| compound | space group | case | theory | calculated band gap [eV] |
|---|---|---|---|---|
| Sc3AlN4 | P3m1 | on the lattice of In3AlN4 | HSE06 | 4.01 |